When K5AgTe3 [P-62m, #189] (under 0.5 GPa) is calculated with DFT (PBEsol), the change in volume is -4.397 %.

We ran DFT (PBEsol) on Sb2S2Te [I4/mmm, #139] (under 8 GPa) and found that its change in volume is -9.971 %.

We ran DFT (PBEsol) on Ba2TiNbO6 [P4/mmm] (at 7.5 GPa) and found that its change in volume is -3.728 %.

When TiTa2Co9 [P4/mmm] (at 2.5 GPa) is calculated with DFT (PBEsol), the change in volume is -0.929 %.